Calculated properties

| crystal | symmetry | theory | remark | bulk modulus B<sub>0</sub> [GPa] |
|---|---|---|---|---|
| In<sub>4</sub>AlPAs<sub>4</sub> | I-4m2, tetragonal | PET-OMAD-S (machine-learned potential) | - | 58 |
| K<sub>2</sub>NbBiO<sub>6</sub> | Fm-3m, cubic | PET-OMAD-S (machine-learned potential) | - | 138 |
| RbNaZn<sub>2</sub>Sb<sub>2</sub> | P-3m1, trigonal | PET-OMat-S (machine-learned potential) | - | 24 |
| Sc3Ru2Si | P4/mmm | PET-OMat-S (machine-learned potential) | - | 125 |
| Cd<sub>4</sub>HgSeTe<sub>4</sub> | I-4m2, tetragonal | PET-OMAD-S (machine-learned potential) | - | 42 |
| Ti<sub>2</sub>N<sub>2</sub>S | P-3m1, trigonal | r²SCAN | - | 181 |
| NbPdGa | I4mm, tetragonal | PBEsol | - | 187 |
| RbZnP | P-6m2, hexagonal | PBEsol | - | 40 |
| NaTl2InBr4 | P2/m | PET-MAD-S 1.6 (machine-learned potential) | - | 20 |
| LiTa<sub>2</sub>NbO<sub>8</sub> | C2, monoclinic | PBEsol | doubtful: the cell isn't fully relaxed | 110 |
| Cs<sub>2</sub>HgTe<sub>2</sub> | I4/mmm, tetragonal | MACE-MPA-0 (machine-learned potential) | doubtful: it relaxed to a cell whose proportions differ from the given one's by over 8% | 8 |
| Y<sub>2</sub>Sc<sub>2</sub>AlN<sub>5</sub> | Immm, orthorhombic | PBEsol | - | 189 |
| WRhPtNi | I-4m2 | PET-OMat-S (machine-learned potential) | - | 264 |
| CrCu5 | Cmmm | PBEsol | doubtful: it relaxed to a cell whose proportions differ from the given one's by over 8% | 154 |
| Mn<sub>2</sub>Nb<sub>5</sub> | R-3m, rhombohedral | SevenNet-l3i5 (machine-learned potential) | - | 184 |
| Ca<sub>2</sub>Co<sub>4</sub>B<sub>4</sub>ON | Cmmm, orthorhombic | r²SCAN | - | 196 |